Compound & Case & Functional & Electronic DOS in a window of about ±0.4 eV centered on the Fermi energy [states/eV per atom] \\
\hline
A15 IrNb₃ & Fe-on-Ir substitution, 1 in every 8 substituted & PBEsol & 0.776 \\